Simulation summary

Q: What does PET-OMat-S (machine-learned potential) give for a neutral Pd vacancy (site 2 of 5) in Pd14AuBi (P4/mmm) (32-atom cell, from the pure elements)?
A: The formation enthalpy is 1.27 eV.

Task: estimate the PBEsol result for a neutral phosphorus interstitial in In₄N₃P (Pm) (vs. pure elements, 32 atoms/cell).
Answer: formation enthalpy 1.99 eV

Q: What does r2SCAN+rVV10 give for a neutral Ag vacancy (next to 10 Ag and 2 Cr) in CrAg7 (Fm-3m) (32-atom cell, Cr-rich) (remark: doubtful: it includes the strain energy of another functional's geometry)?
A: The formation enthalpy is 1.29 eV.

Q: What does PBEsol give for a neutral Mn-on-Hf antisite in Hf2MnPd9 (P4/mmm) (24-atom cell, from the pure elements)?
A: The formation enthalpy is 3.12 eV.

Task: estimate the HSE06 result for a neutral hafnium antisite on the tantalum site (site 3 of 3) in HfTa₃Nb₂N₆ (P3m1) (vs. pure elements, 48 atoms/cell) (remark: doubtful: it includes the strain energy of another functional's geometry).
Answer: formation enthalpy -0.87 eV

Q: What does PBEsol give for a neutral Ag-on-Sc antisite (14-fold site) in Sc4Ag2ZnAl (R-3m) (32-atom cell, from the pure elements)?
A: The formation enthalpy is 0.60 eV.

Task: estimate the PBEsol result for a neutral gold antisite on the zirconium site (14-fold site) in Zr₃AuC (Cmcm) (vs. pure elements, 30 atoms/cell).
Answer: formation enthalpy 2.13 eV

Task: estimate the rev-vdW-DF2 result for neutral interstitial lithium in MoTiTe₄ (P-6m2) (vs. pure elements, 24 atoms/cell).
Answer: formation enthalpy -1.02 eV

Task: estimate the HSE06 result for a neutral scandium vacancy defect in SrScPt₂In (I-4m2) (vs. pure elements, 25 atoms/cell) (remark: doubtful: it includes the strain energy of another functional's geometry).
Answer: formation enthalpy 2.09 eV

Q: What does r2SCAN give for a neutral yttrium interstitial in Y₅Ge₃ (P6₃/mcm) (32-site supercell, μ_Ge at the Ge-rich limit)?
A: The formation enthalpy is 5.17 eV.

Q: What does r2SCAN give for a neutral Al vacancy in BaAlBO3F2 (P63/m) (48-atom cell, from the pure elements)?
A: The formation enthalpy is 12.84 eV.

Q: What does PBEsol give for a neutral Mg-on-Zn antisite in Mg2Cu3Zn (P63/mmc) (36-atom cell, from the pure elements)?
A: The formation enthalpy is 0.60 eV.

Task: estimate the PET-OMat-S (machine-learned potential) result for a neutral zinc interstitial in ordered Ba₀.₅Sr₀.₅Zn (R3m) (vs. pure elements, 28 atoms/cell).
Answer: formation enthalpy -0.02 eV

Q: What does HSE06 give for a neutral palladium vacancy defect (13-fold site) in Pd₅Al₂ (P-1) (28-site supercell, μ_Al at the Al-rich limit) (remark: doubtful: it includes the strain energy of another functional's geometry)?
A: The formation enthalpy is 0.69 eV.

Task: estimate the HSE06 result for a neutral Ti-on-Mo antisite (site 1 of 2) in WTiMo2Te8 (P1) (24-atom cell, from the pure elements) (remark: doubtful: it includes the strain energy of another functional's geometry).
Answer: formation enthalpy -0.57 eV

Q: What does r2SCAN give for a neutral Al vacancy (site 2 of 3) in Ga3Al4BN8 (Cm) (32-atom cell, from the pure elements) (remark: doubtful: the run may have ended in a false, metastable or unconverged electronic or spin state)?
A: The formation enthalpy is 9.05 eV.

Q: What does LDA give for a neutral magnesium vacancy defect in Ba₂MgP₂ (Ibam) (vs. pure elements, 30 atoms/cell) (remark: doubtful: it includes the strain energy of another functional's geometry)?
A: The formation enthalpy is 2.77 eV.

Task: estimate the PET-OMat-S (machine-learned potential) result for a neutral Mg vacancy in MgLaNi4 (F-43m) (24-atom cell, from the pure elements).
Answer: formation enthalpy 0.70 eV

Q: What does PET-MAD-S 1.6 (machine-learned potential) give for a neutral hafnium antisite on the indium site in Hf₆PtIn₂ (P-62m) (vs. pure elements, 27 atoms/cell)?
A: The formation enthalpy is 0.71 eV.

Task: estimate the r2SCAN result for a neutral O interstitial in CaSnBr4 (C2/m) (36-atom cell, from the pure elements) (remark: doubtful: it includes the strain energy of another functional's geometry).
Answer: formation enthalpy 0.28 eV

Q: What does r2SCAN give for a neutral Ru-on-P antisite (6-fold site) in ScRu6P4 (P-6m2) (33-atom cell, from the pure elements)?
A: The formation enthalpy is 3.66 eV.

Q: What does SevenNet-l3i5 (machine-learned potential) give for a neutral Ru-on-Ti antisite in Ba2TiRuO6 (Fm-3m) (40-atom cell, from the pure elements)?
A: The formation enthalpy is 7.12 eV.

Task: estimate the PBEsol result for a neutral O vacancy (next to 1 H) in H2CuFe2As2O10 (P-1) (34-atom cell, from the pure elements) (remark: not the ground state; doubtful).
Answer: formation enthalpy 3.24 eV

Q: What does rVV10 give for a neutral tin antisite on the sulfur site (site 2 of 5) in Hf₂Sn₂S₅Se₃ (Pm) (vs. pure elements, 24 atoms/cell) (remark: doubtful: the cells may differ in a second way, such as a distortion that only some of them made, so their differences needn't come from the stated change)?
A: The formation enthalpy is 3.31 eV.

Task: estimate the MS1 result for a neutral tin interstitial in La₈Sn₅P (I-4) (vs. pure elements, 28 atoms/cell) (remark: doubtful: it includes the strain energy of another functional's geometry).
Answer: formation enthalpy 0.52 eV

Q: What does r2SCAN+rVV10 give for a neutral chlorine vacancy defect in Y₃O₄Cl (Cmcm) (vs. pure elements, 32 atoms/cell)?
A: The formation enthalpy is 5.00 eV.

Task: estimate the BLYP+D3(BJ) result for a neutral Se-on-Sn antisite (site 2 of 4) in Sn4GeS4Se6 (P3m1) (45-atom cell, from the pure elements) (remark: doubtful: it includes the strain energy of another functional's geometry).
Answer: formation enthalpy 1.48 eV

Q: What does HSE06 give for a neutral sulfur vacancy defect (site 4 of 4) in PbSn₂ZnS₄ (Cm) (vs. pure elements, 32 atoms/cell)?
A: The formation enthalpy is 2.26 eV.

Task: estimate the r2SCAN+SOC result for a neutral radium vacancy defect in RaAg₂SnSe₄ (I222) (vs. pure elements, 32 atoms/cell) (remark: doubtful: it includes the strain energy of another functional's geometry).
Answer: formation enthalpy 6.19 eV

Task: estimate the r2SCAN result for a neutral Se-on-S antisite (site 1 of 2) in Ge5S2Se2Te (R3m) (40-atom cell, from the pure elements).
Answer: formation enthalpy -0.01 eV

Q: What does r2SCAN give for neutral interstitial oxygen in RbSnBi (P6₃mc) (vs. pure elements, 24 atoms/cell)?
A: The formation enthalpy is -2.56 eV.

Task: estimate the AM05 result for a neutral selenium vacancy defect (next to 2 Be) in MgBeSe₂ (Cm) (vs. pure elements, 48 atoms/cell) (remark: doubtful: it includes the strain energy of another functional's geometry).
Answer: formation enthalpy 3.91 eV